Within r2SCAN+rVV10, one Bi atom on free-standing monolayer 1H-MoS2 with Nb in place of one Mo (where it lands) is found to have a net atomic charge of Bi from Bader analysis of 0.59 e, a Hirshfeld spin population of Bi, N↑ − N↓ of 1.74 μ_B, a total magnetization of 2 μ_B and a d_min(Bi–S) of 2.55 Å. Within r2SCAN+rVV10, single Bi atom on suspended single-layer 1T-TiS2 with one V_S in the top face (adsorbed from above) is found to have a net atomic charge of Bi from Bader analysis of 0.57 e, a Hirshfeld spin population of Bi, N↑ − N↓ of 0.04 μ_B, a total magnetization of 2.95 μ_B, a d_min(Bi–S) of 2.69 Å and a d_min(Bi–Ti) of 3.06 Å. (111) cleavage with Bi replacing Al atoms at the fracture plane in cubic Al (Fm3̄m, no. 225) (bismuth sheet concentration 3.63/nm², equivalent to 1 in every 4 primitive planar cells, neutral supercell, to be split at an interlayer distance of 2.30 Å, Bi in the still intact crystal) was studied in DFT (r2SCAN) (remark: the guests' form in the crystal is probably only metastable), where its q_Bader(Bi) equals -1.31 e, its d_min(Bi-Al) equals 2.82 Å and its out-of-plane expansion at the sheet equals 0.32 Å. single Bi atom on freestanding 1H-MoSe2 monolayer with an Se divacancy formed by removing the top and bottom Se atoms of one column (in its adsorbed configuration) was studied in r2SCAN+rVV10, where its net atomic charge of Bi from Bader analysis equals 0.21 e, its Hirshfeld spin population of Bi, N↑ − N↓ equals 0.23 μ_B, its total magnetization equals 1 μ_B and its d_min(Bi–Mo) equals 2.85 Å. one bismuth atom on free-standing monolayer 1H-WSe2 with oxygen in place of one selenium of the upper face (adsorbed from above) was studied in r2SCAN+rVV10, where its net atomic charge of Bi from Bader analysis equals 0.13 e, its Hirshfeld spin population of Bi, N↑ − N↓ equals 2.58 μ_B, its total magnetization equals 3 μ_B and its d_min(Bi–O) equals 3.09 Å. one bismuth atom on free-standing monolayer 1H-TaS2 with oxygen in place of one sulfur of the upper face (relaxed adsorption configuration, approached from below) was studied in rev-vdW-DF2, where its net atomic charge of Bi from Bader analysis equals 0.97 e, its Hirshfeld spin population of Bi, N↑ − N↓ equals 0.00 μ_B, its total magnetization equals 0 μ_B, its d_min(Bi–S) equals 2.61 Å and its d_min(Bi–Ta) equals 3.14 Å. Bi single atom + V_S(top) in free-standing 1H-NbS2 monolayer (adsorbed from above) was studied in rev-vdW-DF2, where its net atomic charge of Bi from Bader analysis equals 0.50 e, its Hirshfeld spin population of Bi, N↑ − N↓ equals 0.00 μ_B, its total magnetization equals 0 μ_B and its d_min(Bi–Nb) equals 3.02 Å. Within r2SCAN+rVV10, Bi single atom + V_Te(top) in free-standing 1H-MoTe2 monolayer (relaxed adsorption configuration, approached from below) is found to have a net atomic charge of Bi from Bader analysis of 0.25 e, a Hirshfeld spin population of Bi, N↑ − N↓ of 1.80 μ_B, a total magnetization of 1 μ_B and a d_min(Bi–Te) of 2.92 Å. Within DFT (r2SCAN), an extra Bi atom in fluorosilicate glass (SiOF) with 7% F (charge -1, mean over cells' lowest sites) (remark: the glass is a bond-switching model) is found to have a net atomic charge of Bi from Bader analysis of 0.06 e and a total magnetization of 1.3 μ_B. Within r2SCAN+rVV10, one Bi atom on unsupported monolayer h-BN with a four-atom pore (one N and its three neighbours missing) (in its adsorbed configuration) is found to have a net atomic charge of Bi from Bader analysis of 1.65 e, a Hirshfeld spin population of Bi, N↑ − N↓ of 0.01 μ_B, a total magnetization of 1 μ_B and a d_min(Bi–N) of 2.08 Å. Within r2SCAN (VASP), Bi on Ge's site at the I3 (T2) stacking fault on (0001) in Ge (P63/mmc) (charge +1) is found to have a Bader charge of Bi at the site nearest the fault plane of 0.0 e, a distance from Bi on the site closest to the fault plane to its nearest Ge neighbor of 2.691 Å, an off-center displacement of Bi at the site closest to the fault plane of 0.01 Å, a net atomic charge of Bi from Bader analysis, far from the fault of 0.0 e, a distance from Bi to its nearest Ge neighbor in the bulk-like region far from the fault of 2.692 Å and an off-center displacement of Bi far from the fault of 0.01 Å. Within DFT (r2SCAN), cleavage fracture on a (100) plane decorated with Bi_Si substitutional defects in silicon (Si) (#227) (Bi at the cleaved surface after relaxation, Bi areal density 1.69 nm⁻², i.e. 1 per 4 in-plane primitive cells, uncharged cell, interlayer spacing 1.36 Å at the cut) is found to have a q_Bader(Bi) of 0.09 e, a d_min(Bi-Si) of 2.682 Å, a z(Bi) − z(topmost host atom) of 0.57 Å and a local magnetic moment on Bi of 0.03 μ_B. Within r2SCAN+rVV10, one Bi atom on free-standing pristine monolayer GaSe (where it lands) is found to have a net atomic charge of Bi from Bader analysis of 0.06 e, a Hirshfeld spin population of Bi, N↑ − N↓ of 2.68 μ_B, a total magnetization of 3 μ_B and a d_min(Bi–Se) of 3.77 Å. an Bi atom dissolved interstitially in amorphous Al2O3 (q = +1, average of the lowest-energy sites of the cells) was studied in DFT (r2SCAN) (remark: a learned potential made the glass), where its net atomic charge of Bi from Bader analysis equals 0.69 e and its total magnetization equals 0 μ_B. an additional Bi atom in carbon-doped oxide (SiCOH) with one methyl per Si atom (charge state 0, averaged over cells) was studied in DFT (r2SCAN) (remark: the glass is a bond-switching model), where its Bi Bader charge, transition-state configuration of migration equals 0.14 e, its saddle-point net spin moment for migration equals 1.7 μ_B, its shortest interatomic distance to Bi at the migration transition state equals 2.82 Å and its deformation energy of the glass at the diffusion transition state equals 1.23 eV. one Bi atom on free-standing graphene with a four-atom hole (one C and its three neighbours) whose 6 rim atoms each carry one H (where it lands) was studied in r2SCAN+rVV10, where its net atomic charge of Bi from Bader analysis equals 0.59 e, its Hirshfeld spin population of Bi, N↑ − N↓ equals 1.08 μ_B, its total magnetization equals 1 μ_B and its d_min(Bi–C) equals 2.39 Å. single Bi atom on freestanding 1H-WS2 monolayer with an S divacancy formed by removing the top and bottom S atoms of one column (in its adsorbed configuration) was studied in r2SCAN+rVV10, where its net atomic charge of Bi from Bader analysis equals 0.28 e, its Hirshfeld spin population of Bi, N↑ − N↓ equals 0.32 μ_B, its total magnetization equals 1 μ_B and its d_min(Bi–W) equals 2.88 Å.